Within r2SCAN molecular dynamics, one impact of a neutral 15 eV Ar atom on initially bare Si(100), with buckled dimers (p(2×2)), after adding 13.5 F per nm² (incident along the normal, aimed at a point 0.1 Å from the highest Si atom, on a line that passes 1.30 Å from F 0.8 Å above the top and 1.50 Å from F 0.6 Å above the top, slab at 0 K) (remark: not checked against measurements; one trajectory, not a mean) is found to have a number of the slab's bonds left broken of 0.00.